Calculated properties

single Pd adatom at a close-packed step of fcc Co(100)
functional: transition-state theory on RPBE
remark: the same calculation in r2SCAN+rVV10 missed its lab check on barriers; the prefactor is assumed, and may be tenfold off
rate constant k(25 °C) per path for descent of the step by the exchange mechanism: 0.00039 s⁻¹
rate constant k(100 °C) per path for descent of the step by the exchange mechanism: 0.57 s⁻¹
rate constant k(250 °C) per path for descent of the step by the exchange mechanism: 2300 s⁻¹
rate constant k(400 °C) per path for descent of the step by the exchange mechanism: 240000 s⁻¹